First-principles data

orthorhombic La$_{3}$Ag in Imm2 by r2SCAN → colour CIELAB (L*) 86, colour CIELAB (a*) -2, colour CIELAB (b*) 5, colour CIELAB (C*) 6
cubic Sc$_{11}$Ir$_{4}$ in Fm$\bar{3}$m by r2SCAN → nearest neighbours (Sc–Ir) 2.64 Å
YAuGa2 in Cmcm by r2SCAN → colour CIELAB (L*) 80, colour CIELAB (a*) -1, colour CIELAB (b*) 0.00, colour CIELAB (C*) 1
cubic K$_{2}$CoF$_{6}$ in Fm$\bar{3}$m by r2SCAN+U → gap slope with pressure -26.6 meV/GPa, calculated gap slope with log volume 0.66 eV, calculated least direct gap slope with log volume 0.51 eV, log moment slope with log volume 0.09, hydrostatic bulk modulus 24.8 GPa